- indium phosphide, substitutional germanium on the phosphorus site, charge state -1: PBEsol isotropic on-site force constant of Ge 10.7 eV/Å²
- 4H-silicon carbide, substitutional germanium on the carbon site, 4H host, spin-1/2 defect on the hexagonal carbon lattice site, net charge +1: PBEsol (remark: rough, as its electronic state depends on the k-points; sensitive to a small gap between the defect's levels) on-site IFC of Ge (softest axis) 17.7 eV/Å², intermediate principal on-site spring constant k_mid of germanium 22.1 eV/Å², on-site spring constant k_max of germanium in the direction of greatest stiffness 24.3 eV/Å²
- indium nitride, substitutional germanium on the indium site, charge state +1: HSE06 on-site IFC of Ge (softest axis) 22.4 eV/Å², intermediate principal on-site spring constant k_mid of germanium 22.6 eV/Å², on-site spring constant k_max of germanium in the direction of greatest stiffness 22.6 eV/Å²
- zinc-blende AlP (F-43m), Ge on Al's site, charge +1: PBEsol isotropic on-site force constant of Ge 12.5 eV/Å²
- indium arsenide, substitutional germanium on the indium site, charge state +1: r2SCAN (remark: the host's gap nearly or wholly closes in this functional) isotropic on-site force constant of Ge 9.6 eV/Å²
- zinc-blende boron phosphide, substitutional germanium on the phosphorus site, charge state -1: r2SCAN isotropic on-site force constant of Ge 20.9 eV/Å²
- β-silicon nitride, substitutional germanium on the silicon site, electrically neutral: r2SCAN on-site IFC of Ge (softest axis) 31.3 eV/Å², intermediate principal on-site spring constant k_mid of germanium 34.4 eV/Å², on-site spring constant k_max of germanium in the direction of greatest stiffness 38.2 eV/Å²
- gallium phosphide, substitutional germanium on the gallium site, charge state +1: HSE06 isotropic on-site force constant of Ge 13.8 eV/Å²
- AlSb (F-43m), Ge on Sb's site, charge -1: r2SCAN isotropic on-site force constant of Ge 10.0 eV/Å²
- magnesium oxide, substitutional germanium on the magnesium site, charge state +2: HSE06 isotropic on-site force constant of Ge 27.5 eV/Å²
- zinc-blende GaSb (F-43m), Ge on Sb's site, charge -1: r2SCAN isotropic on-site force constant of Ge 10.3 eV/Å²
- β-gallium oxide, substitutional germanium on the gallium site, charge state q = +1, on a Ga lattice site with tetrahedral coordination: HSE06 on-site IFC of Ge (softest axis) 32.0 eV/Å², intermediate principal on-site spring constant k_mid of germanium 39.5 eV/Å², on-site spring constant k_max of germanium in the direction of greatest stiffness 41.0 eV/Å²